Calculations on Rb$_{2}$N$_{2}$F (space group C2/m) with PET-MAD-S 1.6 (machine-learned potential) yield a lowest optical phonon frequency at Γ (imaginary shown as negative) of 74.37 cm^-1. With SevenNet-l3i5 (machine-learned potential), we obtain for FeAsP (space group P2/m) a lowest optical phonon frequency at Γ (imaginary shown as negative) of 124.8 cm^-1. With DFT (PBEsol), we obtain for TaCoCu$_{4}$ (space group F$\bar{4}$3m) a lowest optical phonon frequency at Γ (imaginary shown as negative) of 80.01 cm^-1. With rVV10, we obtain for C$_{12}$H$_{6}$Se$_{6}$ (space group C2/c) (at 2 GPa) a lowest optical phonon frequency at Γ (imaginary shown as negative) of 44.37 cm^-1. Calculations on C$_{5}$H$_{7}$N$_{3}$O$_{3}$ (space group P2$_{1}$/c) (at 6 GPa) with r2SCAN+D3(BJ) yield a lowest optical phonon frequency at Γ (imaginary shown as negative) of 50.05 cm^-1. Calculations on Sn4CdTe5 (space group P-6m2) with PET-MAD-S 1.6 (machine-learned potential) yield a lowest optical phonon frequency at Γ (imaginary shown as negative) of 14.54 cm^-1. Calculations on Pb$_{4}$SnSe$_{3}$Te$_{2}$ (space group I4mm) with DFT (PBEsol) yield a lowest optical phonon frequency at Γ (imaginary shown as negative) of -55.65 cm^-1. With PET-OMat-S (machine-learned potential), we obtain for RuRh$_{2}$Al$_{3}$ (space group P4/mmm) a lowest optical phonon frequency at Γ (imaginary shown as negative) of 114.2 cm^-1. Calculations on Pb$_{3}$SSe$_{2}$ (space group P$\bar{3}$m1) (-0.75% biaxial strain in the (0001) plane) with DFT-LDA yield a lowest optical phonon frequency at Γ (imaginary shown as negative) of -40.36 cm^-1. Calculations on AgCuIn$_{2}$ (space group P$\bar{6}$m2) with PET-OMat-S (machine-learned potential) yield a lowest optical phonon frequency at Γ (imaginary shown as negative) of 44.77 cm^-1. Calculations on NaUF6 (space group R-3) with DFT (PBEsol) yield a lowest optical phonon frequency at Γ (imaginary shown as negative) of -62.09 cm^-1. Calculations on C$_{10}$H$_{10}$Cl$_{2}$CdN$_{6}$O$_{2}$ (space group P$\bar{1}$) with r2SCAN+D3(BJ) yield a lowest optical phonon frequency at Γ (imaginary shown as negative) of 25.77 cm^-1. With rev-vdW-DF2, we obtain for NaPb$_{2}$F$_{5}$ (space group I4/mmm) a lowest optical phonon frequency at Γ (imaginary shown as negative) of -94.24 cm^-1. With PET-OMat-S (machine-learned potential), we obtain for SrCaTeO5 (space group P1) a lowest optical phonon frequency at Γ (imaginary shown as negative) of 98.99 cm^-1. Calculations on ordered LiTaSe$_{1.5}$S$_{0.5}$ (space group P3m1) with PET-OMat-S (machine-learned potential) yield a lowest optical phonon frequency at Γ (imaginary shown as negative) of 38.40 cm^-1. With DFT (PBEsol), we obtain for Mn2Fe5Zn (space group I4/mmm) (remark: doubtful) a lowest optical phonon frequency at Γ (imaginary shown as negative) of 161.5 cm^-1.